First-principles data

When a Be atom occupying a Si lattice site in 3C-CSi (F-43m, no. 216) (charge state -2, free-carrier scattering neglected, defect concentration 1 × 10²⁰ cm⁻³) is calculated with PBEsol (partly with r²SCAN force constants) + T-matrix and Boltzmann transport (remark: the same calculation in r2SCAN missed its lab check on dopants that give free carriers; the change in the bonds probably reaches beyond the atoms calculated), the average phonon-defect scattering rate at 2 THz due to the mass difference only is 0.034 ns⁻¹, the average phonon-defect scattering rate at 3 THz due to the mass difference only is 0.17 ns⁻¹, the average phonon-defect scattering rate at 4 THz due to the mass difference only is 0.56 ns⁻¹, the average phonon-defect scattering rate at 6 THz due to the mass difference only is 3.0 ns⁻¹, the average phonon-defect scattering rate at 8 THz due to the mass difference only is 12 ns⁻¹ and the average phonon-defect scattering rate at 12 THz due to the mass difference only is 78 ns⁻¹.